| crystal | space group | method | remark | mean radius of the first coordination shell around the arsenic site [Å] |
|---|---|---|---|---|
| K2CAs2 | C2/m | HSE06 | - | 1.758 |
| As3Te2S2 | C2/m | PBEsol | doubtful: a label or description may not fit the structure that was computed | 2.673 |